DFT results

Hf3GeSi2N8 (Pm) by MACE-MPA-0 (machine-learned potential) => maximum zone-centre phonon frequency ω_max of the modelled cell 797.1 cm⁻¹
BiSbSe3, neutral Se vacancy defect (next to 3 Bi and 3 Sb) in a sheet, 35-atom cell by PBE0@PBE (remark: doubtful) => electron affinity (EA) 4.25 eV